DFT results

When an O atom (bonded to 1 In and 2 Ga at 1.83 to 2.22 Å) in a-InGaZnO4 at a low density of 5.53 g/cm³ (defect-free, melt-quenched sample 1) is calculated with LAK on r²SCAN geometries (remark: such values missed their lab check; a learned potential made the glass), the quadrupole coupling C_Q of ¹⁷O is 3.81 MHz.